DFT results

DFT-LDA gives a neutral vacant aluminum site (Va_{Al}) (site 2 of 2) in monoclinic Sc4Al3N7 in C2/m (42-atom supercell) a computed largest eigenvalue gap in the neighborhood of the Fermi level of 0.807 eV and a computed HOMO-LUMO energy gap ΔE_HL of 0.000 eV.

hybrid DFT (HSE06) predicts that V5RhPt4 in P4/mmm has a DOS within ~0.2 eV of E_F of 0.540 states/eV per atom.